Computed values

Crystal & Space group & Theory & Result \\
\hline
MnPdGe & #189 & r²SCAN + spin-orbit coupling & orbital contribution to the Mn magnetic moment with spins oriented along the c axis 0.011 μB; orbital contribution to the Pd magnetic moment with spins oriented along the c axis 0.002 μB; local orbital moment on Mn for spin quantisation along the a axis 0.011 μB \\
CoRh$_{4}$Zn$_{2}$Ge & #123 & r²SCAN + spin-orbit coupling & orbital contribution to the Rh magnetic moment with spins oriented along the c axis 0.015 μB; local orbital moment on Rh for spin quantisation along the a axis 0.011 μB \\